compound; symmetry; case; method; remark; result; expt.
layered hexagonal (held flat) Al0.67Sc0.33N with Ca on 2.08% of the cation sites and Hf on 2.08% of the cation sites; -; stress-free, one quasi-random Al30Sc16HfCaN48 cell; DFT-LDA; not checked against measurements; "lattice constant a 3.430 Å; lattice constant c 4.256 Å"; -
polar orthorhombic (space group No. 29) ZrO₂ with Y on 6.25% of cation sites, compensating V_O on 1.56% and uncompensated V_O on 3.12% of O sites; -; fully relaxed, single Zr₃₀Y₂O₆₁ SQS; DFT-LDA; not checked against measurements; "lattice constant a 5.208 Å; lattice constant b 5.024 Å; lattice constant c 5.046 Å"; -
polar orthorhombic (Pca21) HfO2; -; (011) film at +2% biaxial strain; GGA-PBEsol; not checked against measurements; "lattice constant a 5.333 Å; lattice constant b 5.023 Å; lattice constant c 5.060 Å"; -
w-Al₀.₅₈₃Y₀.₄₁₇N with a 180° domain wall on (101̄0); -; inversion domain boundary of zigzag IDB* type, one randomly generated alloy arrangement with 216 sites; r²SCAN+rVV10; -; "lattice constant a (of a single domain) 3.410 Å; lattice constant c (of a single domain) 5.195 Å"; -
rock-salt Al₀.₇₅Sc₀.₂₅N with 12.5% of the cations replaced by Mg and 4.17% of the N atoms removed for charge neutrality; -; fully relaxed, single Al₃₀Sc₁₂Mg₆N₄₆ SQS; DFT-LDA; not checked against measurements; lattice constant a 4.179 Å; -
L12 NbRu3; Pm-3m; -; GGA-PBEsol; -; lattice constant a 3.8516 Å; -
layered hexagonal (held flat) AlN with Ga on 8.33% of the cation sites; -; stress-free, one quasi-random Al44Ga4N48 cell; r²SCAN+rVV10; -; "lattice constant a 3.291 Å; lattice constant c 4.176 Å"; -
anti-CdI2-type dititanium monoxide; -; -; GGA-PBEsol; -; "lattice constant a 2.953 Å; lattice constant c 4.724 Å"; a = 2.959 Å (anti-CdI2 type, 298 K)